First-principles data

PBEsol run on Mg2In4AlZnSn4 [I222, orthorhombic], (010) biaxial strain, ε = -0.5% finished: ΔE vs. the undeformed cell = 0.276 meV per atom, avg. in-plane stress (+ = tension) = -0.461 GPa
r2SCAN+D3(BJ) run on Sb3S3O2 [I4/mmm], -4.5% biaxial strain in the (001) plane, other dimensions held finished: ΔE vs. the undeformed cell = 66.87 meV per atom, avg. in-plane stress (+ = tension) = -14.03 GPa
MACE-MPA-0 (machine-learned potential) run on vanadium manganese gallium oxide (VMn2GaO6) [R3, rhombohedral], (0001) biaxial strain, ε = -0.8% finished: ΔE vs. the undeformed cell = 1.296 meV per atom, avg. in-plane stress (+ = tension) = -2.427 GPa
r²SCAN run on Mg2YSbO6 [R3, rhombohedral], applied [0001]–[1-100] shear of +1.2% finished: ΔE vs. the undeformed cell = 0.472 meV per atom, shear stress σs = 1.057 GPa
r²SCAN run on CdZnSSe [P63mc, hexagonal], (10-10) biaxial strain, ε = +1% finished: ΔE vs. the undeformed cell = 1.372 meV per atom, avg. in-plane stress (+ = tension) = 1.048 GPa
WC run on rocksalt NbC, applied [110]–[001] shear of +1.12% finished: ΔE vs. the undeformed cell = 0.729 meV per atom, shear stress σs = 1.942 GPa
r²SCAN run on Y4N2STe2 [C2/m, monoclinic], uniaxial [001] strain of +0.8% finished: ΔE vs. the undeformed cell = 0.206 meV per atom, uniaxial stress (+ tensile, − compressive) = 0.398 GPa
r²SCAN run on AgSbSe [Pnma, orthorhombic], uniaxial [001] strain of +1.6%, laterally clamped finished: ΔE vs. the undeformed cell = 1.302 meV per atom, uniaxial stress (+ tensile, − compressive) = 0.906 GPa
HSE06 run on hafnium platinum germanide (HfPtGe) [Pnma, orthorhombic], (010) biaxial strain, ε = +1% finished: ΔE vs. the undeformed cell = 3.118 meV per atom, avg. in-plane stress (+ = tension) = 2.928 GPa
r²SCAN run on barium strontium indium arsenide (Ba2SrIn2As4) [C2/m, monoclinic], (001) biaxial strain, ε = +1.6% finished: ΔE vs. the undeformed cell = 3.794 meV per atom, avg. in-plane stress (+ = tension) = 1.279 GPa
GFN1-xTB (tight binding) run on MoPd7 intermetallic [I4/mmm, tetragonal], (100) biaxial strain, ε = -0.75% finished: ΔE vs. the undeformed cell = 0.721 meV per atom, avg. in-plane stress (+ = tension) = -1.190 GPa
MACE-MPA-0 (machine-learned potential) run on YScTi2V2Ir4 [C222, orthorhombic], (001) biaxial strain, ε = -3% (remark: doubtful: it relaxed to a cell whose proportions differ from the given one's by over 8%) finished: ΔE vs. the undeformed cell = 20.40 meV per atom, avg. in-plane stress (+ = tension) = -5.909 GPa
PBEsol run on Bi3SbV4O16 [P2, monoclinic], (100) biaxial strain, ε = -1.6% finished: ΔE vs. the undeformed cell = 3.199 meV per atom, avg. in-plane stress (+ = tension) = -2.220 GPa
N12 run on lithium uranium oxide (Li4UO5) [I4/m, tetragonal], (001) biaxial strain, ε = +0.75% finished: ΔE vs. the undeformed cell = 0.258 meV per atom, avg. in-plane stress (+ = tension) = 1.136 GPa
PBEsol run on red lead (Pb3O4), (100) biaxial strain, ε = -2% finished: ΔE vs. the undeformed cell = 2.244 meV per atom, avg. in-plane stress (+ = tension) = -0.924 GPa
MACE-MPA-0 (machine-learned potential) run on Fe4Co2PdNi [P4mm], +1% uniaxial strain along [110] (remark: doubtful: it relaxed to a cell whose proportions differ from the given one's by over 8%) finished: ΔE vs. the undeformed cell = 0.392 meV per atom, uniaxial stress (+ tensile, − compressive) = 1.054 GPa